First-principles data

## the reaction NiCp(NO)* → Ni(NO)* + (Cp)* on Al/Ni-terminated NiAl(110) precovered with 3.0 (Cp) per nm², 1.64 nm² cell
rev-vdW-DF2 results
remark: this method missed its lab check on clean surfaces' barriers; a lower path may have been missed; only an estimate, as no saddle converged
reaction barrier measured from the adsorbed reactant: 2.28 eV
transition-state level on the energy profile, with the gas-phase reactant as zero: 0.70 eV

## surface reaction Al(CH3)I2* → AlI2* + CH3* on η2 CuAl(001) (Al/Cu termination, b < c < a setting)
optB88-vdW//rev-vdW-DF2 results
remark: the same calculation in rev-vdW-DF2 missed its lab check
reaction barrier measured from the adsorbed reactant: 0.61 eV
transition-state level on the energy profile, with the gas-phase reactant as zero: -1.76 eV

## the reaction ZrHCpCl2* → ZrCpCl2* + H* on Al-terminated D023-ZrAl3(110)
RPBE//rev-vdW-DF2 results
reaction barrier measured from the adsorbed reactant: 0.46 eV

## bond-breaking step SiH3CH3* → CH3* + SiH3* on C54-TiSi2(131) (a < b < c) terminated in Si/Ti
RPBE//rev-vdW-DF2 results
remark: a lower path, on which other bonds change too, may exist
reaction barrier measured from the adsorbed reactant: 1.29 eV
transition-state level on the energy profile, with the gas-phase reactant as zero: 0.91 eV

## the reaction (CH3)3CNH2* → CH3C(CH2)(CH3)NH2* + H* on Ru(0001) precovered with 2.9 CH2CHCH2 per nm², 1.02 nm² cell
RPBE//rev-vdW-DF2 results
remark: the reactant is unbound in this method, so this means little
reaction barrier measured from the adsorbed reactant: 1.08 eV

## dissociation of adsorbed Ir(CH2CHCH2)3 into adsorbed Ir(CH2CHCH2)2(CH2CCH2) and H on CH2CHCH2-precovered Ir(111) (3.1 CH2CHCH2 per nm²), 1.61 nm² cell
RPBE//rev-vdW-DF2 results
remark: the reactant is unbound in this method, so this means little
reaction barrier measured from the adsorbed reactant: 0.88 eV

## AlH3(N(CH3)3)(a) → AlH2(N(CH3)3)(a) + H(a) over Rh (111) at a Cl precoverage of 6.0 per nm², 1.01 nm² cell
optB88-vdW//rev-vdW-DF2 results
remark: the same calculation in rev-vdW-DF2 missed its lab check on clean surfaces' barriers; an adsorbed state may be short-lived; it may split as it lands; the saddle has no imaginary mode on a rigid slab; the saddle is mainly another motion than the bond's breaking
reaction barrier measured from the adsorbed reactant: 0.06 eV

## the reaction IrF6* → IrF5* + F* on Al/Ir-terminated IrAl(110) precovered with 6.8 CH3 per nm², 1.02 nm² cell
r2SCAN+rVV10//rev-vdW-DF2 results
remark: the same calculation in rev-vdW-DF2 missed its lab check on clean surfaces' barriers; an adsorbed state may be short-lived; the saddle has no imaginary mode on a rigid slab
reaction barrier measured from the adsorbed reactant: 0.06 eV

## reaction Ni(CH2CHCH2)(Cp)* → Ni(Cp)* + CH2CHCH2* on Ni/Si-terminated NiSi(111) precovered with 4.3 I per nm², 1.16 nm² cell
rev-vdW-DF2 results
remark: this method missed its lab check on clean surfaces' barriers; the layer rearranges into a higher form than its reference, and a lower one may exist
reaction barrier measured from the adsorbed reactant: 1.13 eV

## reaction Ta((CH3)3CN)(N(CH3)2)2(NH)* → Ta((CH3)3CN)(N(CH3)2)(NH)* + N(CH3)2* on N-terminated ε-TaN(10-11)
r2SCAN+rVV10//rev-vdW-DF2 results
remark: the same calculation in rev-vdW-DF2 missed its lab check
reaction barrier measured from the adsorbed reactant: 0.55 eV

## dissociation of adsorbed CH3CH2OH into adsorbed CH2CH2OH and H on Mo(110) with 1.7 preadsorbed ethylbenzene molecules per nm², 1.75 nm² cell, PhEt: ethylbenzene
optB88-vdW//rev-vdW-DF2 results
remark: the same calculation in rev-vdW-DF2 missed its lab check on clean surfaces' barriers; the search may have missed a lower arrangement of the layer
reaction barrier measured from the adsorbed reactant: 0.78 eV
activation barrier for the back reaction starting from separately adsorbed products: 1.17 eV

## H2O2* → OOH* + H* on Co(0001)
optB88-vdW//rev-vdW-DF2 results
remark: the same calculation in rev-vdW-DF2 missed its lab check; only an estimate, as no saddle converged; a reactant or product has no intact minimum; further bonds break past the saddle
reaction barrier measured from the adsorbed reactant: 0.76 eV
transition-state level on the energy profile, with the gas-phase reactant as zero: 0.16 eV

## reaction Ru(chd)(CO)3* → Ru(CO)3* + chd* on Al-terminated RuAl(100) precovered with 14.9 Al per nm², 1.61 nm² cell, chd: 1,3-cyclohexadiene
rev-vdW-DF2 results
remark: this method missed its lab check on clean surfaces' barriers; the surface itself rearranges; the layer is metastable; DFT didn't follow the whole path
reaction barrier measured from the adsorbed reactant: 0.40 eV

## the reaction SiF3N(CH3)2* → SiF2N(CH3)2* + F* on Co/Si-terminated CoSi2(110)
r2SCAN+rVV10//rev-vdW-DF2 results
remark: the same calculation in rev-vdW-DF2 missed its lab check; the saddle is mainly another motion than the bond's breaking
reaction barrier measured from the adsorbed reactant: 0.57 eV
transition-state level on the energy profile, with the gas-phase reactant as zero: -0.17 eV

## reaction Cu(P(CH3)3)(acac)* → Cu(P(CH3)3)* + acac* on Al-terminated θ-CuAl2(001) precovered with 1.6 acac per nm², 1.83 nm² cell, acac: acetylacetonate
r2SCAN+rVV10//rev-vdW-DF2 results
remark: the same calculation in rev-vdW-DF2 missed its lab check on clean surfaces' barriers; the surface itself rearranges; an adsorbed state may be short-lived; it may split as it lands; the layer rearranges into a higher form than its reference, and a lower one may exist; only an estimate, as no saddle converged
reaction barrier measured from the adsorbed reactant: 0.26 eV

## the reaction Rh(CH2CHCH2)(CO)2* → Rh(CO)2* + CH2CHCH2* on Si-terminated MnP-type RhSi(011) (axes b < a < c) precovered with 12.6 H per nm², 1.58 nm² cell
r2SCAN+rVV10//rev-vdW-DF2 results
remark: the same calculation in rev-vdW-DF2 missed its lab check on clean surfaces' barriers; the layer rearranges into a higher form than its reference, and a lower one may exist; the surface itself rearranges; only an estimate, as no saddle converged
reaction barrier measured from the adsorbed reactant: 0.59 eV

## the reaction SiCl4* → SiCl3* + Cl* on Si-terminated PtSi(011) (axes b < a < c) precovered with 5.1 F per nm², 1.58 nm² cell
r2SCAN+rVV10//rev-vdW-DF2 results
remark: the same calculation in rev-vdW-DF2 missed its lab check on clean surfaces' barriers; the surface itself rearranges; the layer rearranges into a higher form than its reference, and a lower one may exist
reaction barrier measured from the adsorbed reactant: 2.13 eV
transition-state level on the energy profile, with the gas-phase reactant as zero: 1.68 eV
ΔEa,app (covered − clean), with gas-phase reference states: 1.57 eV

## reaction OH* → H* + O* on Ru/Si-terminated CsCl-type RuSi(110) precovered with 12.3 Si per nm², 0.97 nm² cell
rev-vdW-DF2 results
remark: this method missed its lab check on clean surfaces' barriers
reaction barrier measured from the adsorbed reactant: 0.68 eV
activation barrier for the back reaction starting from separately adsorbed products: 1.85 eV
ΔEa,app (covered − clean), with gas-phase reference states: -1.01 eV

## SiHOCH3_ad → CH3O_ad + SiH_ad on ZrSi2(021) (Si-term., c < a < b)
RPBE//rev-vdW-DF2 results
reaction barrier measured from the adsorbed reactant: 0.39 eV

## the reaction SiH3N(C(CH3)(NCH(CH3)2))(CH(CH3)2)* → iPr-amd* + SiH3* on Co/Si-terminated CoSi(100), iPr-amd: N,N'-diisopropylacetamidinate
rev-vdW-DF2 results
remark: this method missed its lab check; a lower, chelated state may have been missed; a lower path, on which other bonds change too, may exist; it probably has a faster way to split
reaction barrier measured from the adsorbed reactant: 1.68 eV

## cleavage of hydrogen from surface-bound CH2CHCH, with CHCHCH and H both staying adsorbed, on Mo5Si3(110) terminated by silicon
RPBE//rev-vdW-DF2 results
reaction barrier measured from the adsorbed reactant: 0.82 eV

## the reaction Sc(Me-amd)Cp2* → Sc(cyclo[CCHCHCHCH])(Me-amd)(Cp)* + H* on Sc/Si-terminated ScSi(010) (axes c < a < b), Me-amd: N,N'-dimethylacetamidinate
rev-vdW-DF2 results
remark: this method missed its lab check; an adsorbate's ring lies on the surface, and has nearly left its metal
reaction barrier measured from the adsorbed reactant: 0.94 eV

## cleavage of hydrogen from surface-bound AlH2(CH3), with AlH(CH3) and H both staying adsorbed, on Ni2Al3(10-11) terminated by aluminum
optB88-vdW//rev-vdW-DF2 results
remark: the same calculation in rev-vdW-DF2 missed its lab check
reaction barrier measured from the adsorbed reactant: 0.29 eV
transition-state level on the energy profile, with the gas-phase reactant as zero: -1.99 eV